First-principles data

ordered Hf0.5Zr0.5O2 in P2_1; PBE (remark: doubtful: it includes the strain energy of another functional's geometry); ΔE_f: -3.52 eV atom⁻¹
AuGaS2 in P-6m2; PET-OMat-S (machine-learned potential) (remark: doubtful: it includes the strain energy of another functional's geometry); ΔE_f: -0.03 eV atom⁻¹
ZrSiO4 in P2/c; r2SCAN+D3(BJ)-ATM; ΔE_f: -3.11 eV atom⁻¹; vs lab value: ZrSiO4 (phase not stated): formation enthalpy -484 kcal/mol (298 K)
GeSb2SeTe3 in Imm2; PBEsol; ΔE_f: -0.05 eV atom⁻¹
FeCoPtNi in Pmmm; PBE; ΔE_f: -0.14 eV atom⁻¹
WSiC2 in P3m1; PET-OMat-S (machine-learned potential); ΔE_f: 0.23 eV atom⁻¹
AlB3P4 in Imm2; MACE-MPA-0 (machine-learned potential) (remark: doubtful: it includes the strain energy of another functional's geometry); ΔE_f: 0.19 eV atom⁻¹
In2PAs in Cm; PET-OMAD-S (machine-learned potential); ΔE_f: -0.20 eV atom⁻¹